{"formula": "Ag1 As1 Br6 K2", "sg": "R3̄", "xc": "r²SCAN+rVV10", "electron band mass [m_0]": 0.41}
{"formula": "Br8 Cd2 Cs1 Mn1", "sg": "P1̄", "xc": "r²SCAN+U+rVV10", "electron band mass [m_0]": 3.40}
{"formula": "Cl6 K3 Tl1", "sg": "P2₁/c", "xc": "r²SCAN+rVV10", "electron band mass [m_0]": 1.90}
{"formula": "Ag2 As1 Ba2 Sb1", "sg": "P6̄m2", "xc": "r²SCAN+rVV10", "electron band mass [m_0]": 0.09}
{"formula": "Ba2 Cl8 K1 Mn1", "sg": "P1̄", "xc": "r²SCAN+U+rVV10", "electron band mass [m_0]": 20.00}
{"formula": "Cs2KSr2Cl7", "sg": "I4/mmm", "xc": "r²SCAN+rVV10", "electron band mass [m_0]": 0.46}
{"formula": "As1 Ce1 La1 O2", "sg": "I4mm", "xc": "r2SCAN", "electron band mass [m_0]": 13.00}
{"formula": "Ce1 Na2 O3", "sg": "C2/m", "xc": "r2SCAN", "electron band mass [m_0]": 23.00}